Simulation summary

Calculations on Cl_{Se} (site 3 of 7) in TiMo3Se7Te [No. 1] (1 in 14) with OFR2 yield an electronic DOS in a window of about ±0.4 eV centered on the Fermi energy of 0.381 states/eV per atom.